DFT results

Within DFT (PBEsol), HgZnSe2 (space group P3m1) (P3m1 order with 12% unlike pairs) is found to have a ΔE relative to the P3m1 ordered structure (25% unlike pairs) of -1.168 meV atom⁻¹.
C2HfSi (space group P3m1, no. 156) (ordering with P3m1 symmetry, 12% of pairs unlike) was studied in DFT (PBEsol), where its ΔE relative to the P3m1 ordered structure (25% unlike pairs) equals -31.14 meV atom⁻¹.
Ga2NP (space group P3m1, no. 156) (ordering with P3m1 symmetry, 38% of pairs unlike) was studied in DFT (PBEsol) (remark: doubtful: it includes the strain energy of another functional's geometry), where its ΔE relative to the P3m1 ordered structure (25% unlike pairs) equals 9.861 meV atom⁻¹.
Within PBE+D3(BJ), MgO2Zn (space group P3m1, no. 156) (ordering with P3m1 symmetry, 12% of pairs unlike) is found to have a ΔE relative to the P3m1 ordered structure (25% unlike pairs) of 1.035 meV atom⁻¹.
Within GFN1-xTB (tight binding), Al3As8Ga5 (space group P3m1, no. 156) (ordering with P3m1 symmetry, 12% of pairs unlike) is found to have a ΔE relative to the P3m1 ordered structure (25% unlike pairs) of 6.744 meV atom⁻¹.
Within DFT (PBE), AsGa2Sb (space group P3m1, no. 156) (ordering with P3m1 symmetry, 50% of pairs unlike) (remark: doubtful: it includes the strain energy of another functional's geometry) is found to have a ΔE relative to the P3m1 ordered structure (25% unlike pairs) of 2.317 meV atom⁻¹.
GaAlN2 (space group P3m1) (P3m1 order with 12% unlike pairs) was studied in PBEsol+D3 (remark: doubtful: it includes the strain energy of another functional's geometry), where its ΔE relative to the P3m1 ordered structure (25% unlike pairs) equals -0.347 meV atom⁻¹.
GaInN2 (space group P3m1, no. 156) (ordering with P3m1 symmetry, 50% of pairs unlike) was studied in DFT (PBEsol), where its ΔE relative to the P3m1 ordered structure (25% unlike pairs) equals -0.451 meV atom⁻¹.